Computed values

Q: What does PBEsol on r²SCAN geometries give for Si on Ru's site in amorphous Ru37Ta37N26 (mean over sites) (remark: not checked against measurements; a learned potential made the glass; only 2 sites gave a value; sites were chosen for an easy hop of the host's atom)?
A: The barrier to hop into a neighbouring Ru vacancy is 1.21 eV.

Q: What does PBEsol on r²SCAN geometries give for substitutional yttrium on an ruthenium site in a-Ru50Ta50 (mean over sites) (remark: not checked against measurements; a learned potential made the glass; some hops end in hardly any well; only 2 sites gave a value; sites were chosen for an easy hop of the host's atom)?
A: The barrier to hop into a neighbouring Ru vacancy is 0.04 eV.

Task: estimate the RPBE on r²SCAN geometries result for substitutional copper on an ruthenium site in a-Ru37Ta37N26 (mean over sites) (remark: not checked against measurements; a learned potential made the glass; only 2 sites gave a value; sites were chosen for an easy hop of the host's atom).
Answer: barrier to hop into a neighbouring Ru vacancy 0.72 eV